Computed values

HSE06 ΔSCF on r2SCAN geometries gives an In atom (with a share of the trapped electrons; neighbours O at 2.12, 2.23, 2.25, 2.29 and 2.40 Å; nearest metal Ga at 2.90 Å; 2.04 Å from the defect) at an O vacancy (charge 0; the missing O was bonded to 2 In, 1 Ga and 1 Zn; nearest metals Ga at 1.4 Å, In at 2.0 Å, Zn at 2.5 Å, In at 2.7 Å and Zn at 3.2 Å) in non-crystalline InGaZnO₄ (remark: not checked against measurements; a learned potential made the glass) an In 3d XPS binding energy shift vs. the mean over In atoms in the defect-free film of -0.49 eV.